Simulation summary

| Formula | Symmetry | Case | Theory | Remark | Result |
|---|---|---|---|---|---|
| Rb$_3$ClBr$_2$ | P$\bar{3}$m1, No. 164 | - | LDA | - | hole effective mass m$_h$* harmonically averaged over directions 1.416 m_e |
| HfPtS$_4$ | C2/m, No. 12 | - | r2SCAN+D3(BJ) | - | hole effective mass m$_h$* harmonically averaged over directions 1.016 m_e |
| C$_{16}$H$_8$Se$_3$ | P2$_1$2$_1$2$_1$, No. 19 | - | r2SCAN+rVV10 | - | hole effective mass m$_h$* harmonically averaged over directions 3.576 m_e |
| Ca$_3$Ga$_2$O$_6$ | I4/mmm, No. 139 | - | LDA | - | hole effective mass m$_h$* harmonically averaged over directions 1.020 m_e |
| WMo$_2$Se$_6$ | P$\bar{6}$m2, No. 187 | +3% biaxial strain in the (0001) plane | rMGGAC | - | hole effective mass m$_h$* harmonically averaged over directions 0.913 m_e |
| Y$_3$LuS$_4$Te$_2$ | P$\bar{1}$, No. 2 | P-1 order with 43% unlike pairs | r2SCAN | - | hole effective mass m$_h$* harmonically averaged over directions 0.379 m_e; energy relative to the C2 ordering 0.662 meV/atom |
| C$_5$H$_4$O$_3$ | P2$_1$/c, No. 14 | at 8 GPa | r2SCAN+D4 | - | hole effective mass m$_h$* harmonically averaged over directions 2.811 m_e |
| Cd$_2$As$_3$I | C2/c, No. 15 | +1% biaxial strain in the (010) plane | PBEsol | - | hole effective mass m$_h$* harmonically averaged over directions 0.489 m_e; energy relative to the unstrained structure 0.863 meV/atom; average of the two in-plane principal stresses (tension taken as positive) 0.619 GPa |
| Pb$_2$MgSbAs | Cmc2$_1$, No. 36 | - | r2SCAN | - | hole effective mass m$_h$* harmonically averaged over directions 0.148 m_e |
| C$_2$H$_6$N$_4$O$_2$ | P2$_1$/c, No. 14 | - | rVV10 | - | hole effective mass m$_h$* harmonically averaged over directions 3.783 m_e |
| C$_{10}$H$_4$F$_2$O$_2$S | Pnma, No. 62 | at 6 GPa | TASK | - | hole effective mass m$_h$* harmonically averaged over directions 3.014 m_e |
| H4MnO2Cl2 | C2/m | +3% uniaxial strain along [001], other dimensions held | mBJ | not the ground state; doubtful | hole effective mass m$_h$* harmonically averaged over directions 2.801 m_e |
| ScNbF8 | Amm2 | - | r2SCAN+D3(BJ) | doubtful | hole effective mass m$_h$* harmonically averaged over directions 3.921 m_e |
| ScOI (scandium oxyiodide) | C2/m, No. 12 | - | SCAN+rVV10 | - | hole effective mass m$_h$* harmonically averaged over directions 0.710 m_e |
| Hf$_2$Ni$_2$AlAs | I$\bar{4}$2d, No. 122 | +1% uniaxial strain along [001] | HSE06 | doubtful | hole effective mass m$_h$* harmonically averaged over directions 0.509 m_e |
| C$_7$H$_8$P$_4$Te | P2$_1$, No. 4 | - | r2SCAN+D4 | - | hole effective mass m$_h$* harmonically averaged over directions 0.705 m_e |